We ran TM on MoW2Ta (space group Immm) (at 8 GPa) and found that its D(E) averaged from about 0.2 eV below to about 0.2 eV above EF is 0.378 states/eV per atom and its mean Fermi speed is 7.869 10⁵ m/s. We ran DFT (PBEsol) on Au3AsTe4 (space group I-42m) (+2.25% biaxial strain in the (001) plane) and found that its D(E) averaged from about 0.2 eV below to about 0.2 eV above EF is 0.457 states/eV per atom, its strain energy per atom is 3.284 meV/atom and its average in-plane normal stress (+ tensile, − compressive) is 0.787 GPa.